Calculated properties

HSE06 predicts that trigonal AlRu2Si2 (P-3m1) has a density of states within about 0.2 eV of the Fermi level of 0.447 states/eV per atom.